Relaxed structures from a DFT study of these cases:
- Mo in place of one Al atom in the top plane of the Al-terminated NiAl(100) surface
- Mo in place of one Al atom 2.9 Å below the Al-terminated NiAl(100) surface
- Mo in place of one Al atom 5.7 Å below the Al-terminated NiAl(100) surface

They can include metastable forms, forms that only their symmetry keeps from distorting, and reference structures, such as a clean host or a free molecule. Many lattices were held, and may come from another functional. Learned potentials proposed many of the starting structures, and made any amorphous part.

A slab (39 Al, 1 Mo and 32 Ni atoms), relaxed in rev-vdW-DF2 with the first 24 atoms held:
72
Lattice="8.1419 0 0 0 8.1419 0 0 0 25" pbc="T T F"
Al 2.035 0 5.5
Al 6.106 0 5.5
Al 0 2.035 5.5
Al 4.071 2.035 5.5
Al 2.035 4.071 5.5
Al 6.106 4.071 5.5
Al 0 6.106 5.5
Al 4.071 6.106 5.5
Ni 0 0 6.939
Ni 4.071 0 6.939
Ni 2.035 2.035 6.939
Ni 6.106 2.035 6.939
Ni 0 4.071 6.939
Ni 4.071 4.071 6.939
Ni 2.035 6.106 6.939
Ni 6.106 6.106 6.939
Al 2.035 0 8.379
Al 6.106 0 8.379
Al 0 2.035 8.379
Al 4.071 2.035 8.379
Al 2.035 4.071 8.379
Al 6.106 4.071 8.379
Al 0 6.106 8.379
Al 4.071 6.106 8.379
Ni 0 0 9.846
Ni 4.071 0 9.832
Ni 2.036 2.035 9.832
Ni 6.106 2.035 9.832
Ni 0 4.071 9.845
Ni 4.071 4.071 9.832
Ni 2.035 6.106 9.846
Ni 6.107 6.106 9.846
Al 0 2.035 11.265
Al 4.071 2.036 11.256
Al 2.033 4.073 11.265
Al 6.109 4.074 11.264
Al 0 6.106 11.279
Al 4.071 6.107 11.265
Al 2.033 8.139 11.265
Al 6.109 8.139 11.265
Ni 0 0.011 12.701
Ni 4.071 0.016 12.675
Ni 2.051 2.036 12.675
Ni 6.091 2.036 12.675
Ni 0 4.058 12.701
Ni 4.071 4.056 12.675
Ni 2.048 6.106 12.701
Ni 6.094 6.106 12.701
Al 0 2.035 14.137
Al 0 6.103 14.138
Al 4.071 6.107 14.137
Al 2.062 0.027 14.151
Al 6.08 0.027 14.152
Al 4.072 2.036 14.164
Al 2.062 4.044 14.152
Al 6.081 4.044 14.152
Ni 0.001 4.081 15.523
Ni 2.02 6.106 15.519
Ni 6.121 6.107 15.52
Ni 0 8.122 15.516
Ni 4.071 0.01 15.714
Ni 2.044 2.036 15.712
Ni 6.1 2.037 15.713
Ni 4.072 4.066 15.712
Al 0.001 2.029 16.974
Al 4.072 2.038 17.002
Al 4.07 6.109 16.975
Al 1.935 4.173 17.064
Al 6.209 4.173 17.064
Al 1.936 8.042 17.062
Al 6.207 8.042 17.062
Mo 0.001 6.109 17.203

A slab (39 Al, 1 Mo and 32 Ni atoms), relaxed in rev-vdW-DF2 with the first 24 atoms held:
72
Lattice="8.1419 0 0 0 8.1419 0 0 0 25" pbc="T T F"
Al 2.035 0 5.5
Al 6.106 0 5.5
Al 0 2.035 5.5
Al 4.071 2.035 5.5
Al 2.035 4.071 5.5
Al 6.106 4.071 5.5
Al 0 6.106 5.5
Al 4.071 6.106 5.5
Ni 0 0 6.939
Ni 4.071 0 6.939
Ni 2.035 2.035 6.939
Ni 6.106 2.035 6.939
Ni 0 4.071 6.939
Ni 4.071 4.071 6.939
Ni 2.035 6.106 6.939
Ni 6.106 6.106 6.939
Al 2.035 0 8.379
Al 6.106 0 8.379
Al 0 2.035 8.379
Al 4.071 2.035 8.379
Al 2.035 4.071 8.379
Al 6.106 4.071 8.379
Al 0 6.106 8.379
Al 4.071 6.106 8.379
Ni 8.138 0 9.834
Ni 2.035 2.039 9.835
Ni 6.107 2.032 9.834
Ni 0.004 4.071 9.834
Ni 4.075 4.073 9.838
Ni 2.037 6.111 9.838
Ni 6.105 6.102 9.838
Ni 4.066 8.14 9.838
Al 2.025 0.011 11.266
Al 0 2.036 11.284
Al 4.071 2.036 11.261
Al 2.043 4.079 11.263
Al 6.117 4.06 11.266
Al 0 6.106 11.262
Al 4.071 6.107 11.27
Al 6.099 8.134 11.263
Ni 6.086 2.011 12.695
Ni 2.054 2.059 12.695
Ni 0.023 4.09 12.695
Ni 4.088 4.081 12.691
Ni 2.046 6.125 12.692
Ni 6.096 6.088 12.692
Ni 4.053 8.132 12.691
Ni 8.119 8.123 12.695
Al 4.071 6.106 14.145
Al 2.005 0.033 14.158
Al 4.07 2.036 14.158
Mo 8.141 2.036 14.185
Al 6.137 4.038 14.159
Al 2.056 4.094 14.152
Al 0 6.107 14.157
Al 6.085 8.119 14.152
Ni 4.117 4.089 15.647
Ni 6.088 6.056 15.646
Ni 2.054 6.157 15.646
Ni 4.025 8.123 15.646
Ni 6.07 1.961 15.68
Ni 2.069 2.11 15.678
Ni 0.07 4.107 15.678
Ni 8.072 8.107 15.679
Al 1.991 0.049 17.029
Al 4.07 2.035 17.021
Al 8.141 2.036 17.035
Al 6.15 4.022 17.029
Al 2.081 4.122 17.044
Al 0 6.107 17.022
Al 4.071 6.107 17.037
Al 6.061 8.091 17.045

A slab (39 Al, 1 Mo and 32 Ni atoms), relaxed in rev-vdW-DF2 with the first 24 atoms held:
72
Lattice="8.1419 0 0 0 8.1419 0 0 0 25" pbc="T T F"
Al 2.035 0 5.5
Al 6.106 0 5.5
Al 0 2.035 5.5
Al 4.071 2.035 5.5
Al 2.035 4.071 5.5
Al 6.106 4.071 5.5
Al 0 6.106 5.5
Al 4.071 6.106 5.5
Ni 0 0 6.939
Ni 4.071 0 6.939
Ni 2.035 2.035 6.939
Ni 6.106 2.035 6.939
Ni 0 4.071 6.939
Ni 4.071 4.071 6.939
Ni 2.035 6.106 6.939
Ni 6.106 6.106 6.939
Al 2.035 0 8.379
Al 6.106 0 8.379
Al 0 2.035 8.379
Al 4.071 2.035 8.379
Al 2.035 4.071 8.379
Al 6.106 4.071 8.379
Al 0 6.106 8.379
Al 4.071 6.106 8.379
Ni 0.024 0 9.838
Ni 4.046 0 9.838
Ni 2.035 2.048 9.846
Ni 6.106 2.06 9.838
Ni 0.013 4.071 9.846
Ni 4.058 4.071 9.846
Ni 2.035 6.093 9.846
Ni 6.106 6.082 9.838
Al 2.035 0 11.279
Mo 6.106 0 11.277
Al 4.073 2.032 11.278
Al 8.139 2.032 11.278
Al 2.035 4.071 11.276
Al 6.106 4.071 11.279
Al 4.074 6.109 11.278
Al 8.139 6.109 11.278
Ni 4.044 0 12.721
Ni 2.035 2.05 12.707
Ni 6.106 2.062 12.721
Ni 0.015 4.07 12.707
Ni 4.056 4.071 12.707
Ni 2.035 6.091 12.707
Ni 6.106 6.079 12.722
Ni 0.026 8.141 12.721
Al 2.034 -0.001 14.178
Al 6.105 -0.001 14.16
Al 0.007 2.042 14.169
Al 4.063 2.043 14.169
Al 2.036 4.07 14.174
Al 6.107 4.07 14.178
Al 0.007 6.098 14.169
Al 4.063 6.099 14.169
Ni 4.064 0 15.656
Ni 2.035 2.034 15.677
Ni 6.106 2.04 15.655
Ni 0.001 4.069 15.676
Ni 4.072 4.071 15.676
Ni 2.034 6.106 15.677
Ni 6.105 6.101 15.655
Ni 0.002 8.14 15.656
Al 4.074 2.033 17.02
Al 8.138 2.031 17.02
Al 2.036 4.07 17.027
Al 6.107 4.07 17.037
Al 4.074 6.109 17.02
Al 8.137 6.108 17.02
Al 2.034 8.141 17.037
Al 6.104 8.141 17.007
